First-principles data

[DFT-LDA] Zn5HgS6 [P3m1]: C13 = 52.72 GPa, C33 = 159.1 GPa, C44 = 26.79 GPa, Poisson's ratio (Hill) = 0.328, longitudinal wave velocity of the polycrystalline aggregate = 4.932 km s⁻¹, S-wave velocity of the polycrystalline material = 2.498 km s⁻¹
[r2SCAN+rVV10] ReCl6 [R-3]: V/N = 23.6 Å³/atom
[HSE06@PBE] BiSb5Te9, sheet: calculated lowest direct band-gap energy E_dir = 1.294 eV
[GGA-PBE] SnZn3Te4 [P4/mmm] (remark: doubtful): N(E) within ~0.2 eV of E_F = 0.329 states/eV per atom